First-principles data

orthorhombic In2AlSb2As in Imm2
functional: PET-MAD-S 1.6 (machine-learned potential)
E_f: -0.29 eV per atom

SnSi3 in P-4m2, +2.4% shear strain between [001] and [100]
functional: HSE06@PBE
computed direct band gap: 0.981 eV